Simulation summary

formula  symmetry  theory  ΔE$_f$ [eV/atom]
Mo3Mn2Ru4Zn2Al  I4/mmm  DFT-r2SCAN  -0.12